CrO7P2Ra in No. 2
functional: r2SCAN+U
mean Cr spin magnetic moment including the spin polarization it induces: 4 μB

AgBr6Re in No. 148
functional: r²SCAN
mean Re spin magnetic moment including the spin polarization it induces: 1.99 μB